formula, space group, system, method, volume per atom [Å³/atom]
Zr2SSe2Te, Cm, uniaxially strained by -0.5% along [010], r2SCAN+D3(BJ)-ATM, 26.8
InAlP2, I-42d, -3% biaxial strain in the (001) plane, rVV10, 22.9